Formula, Space group, Method, Result
Ca7Ni4Sn13, "P4/m, No. 83", r2SCAN meta-GGA, compression modulus 61 GPa
C11H12O5, P1, r2SCAN+rVV10, calculated minimum direct energy gap 3.74 eV